{"compound": "cubic PdCd3", "space_group": "Pm-3m", "system": "substitutional Fe impurity at the Pd site, 1 in 8", "method": "RPBE", "density of states within about 0.4 eV of the Fermi energy [states/eV per atom]": 0.352, "DOS spin polarization near EF [%]": -12.52, "maximum site-projected spin moment [Bohr magnetons]": 2.668}
{"compound": "trigonal VMoN2", "space_group": "P-3m1", "system": "substitutional P impurity at the N site, 1 in 18", "method": "DFT (PBEsol)", "density of states within about 0.4 eV of the Fermi energy [states/eV per atom]": 0.457}
{"compound": "L11 NiCu", "system": "neutral Ni-site vacancy, 32-atom cell", "method": "DFT (PBEsol)", "remark": "doubtful", "density of states within about 0.4 eV of the Fermi energy [states/eV per atom]": 0.919, "DOS spin polarization near EF [%]": -14.58, "net μ_spin per cell [Bohr magnetons]": 2.078}
{"compound": "orthorhombic Ag5NiSn2", "space_group": "Pmm2", "method": "DFT-LDA", "density of states within about 0.4 eV of the Fermi energy [states/eV per atom]": 0.374}